MoFe3 [Cmcm]; DFT (PBEsol); density ρ 9.202 g cm⁻³; nearest-neighbor distance averaged over all atoms 2.442 Å; lattice constant a 5.646 Å; length of lattice vector b 8.192 Å; unit cell dimension c 4.112 Å; average nearest-neighbor distance at the 14-coordinate Fe site 2.653 Å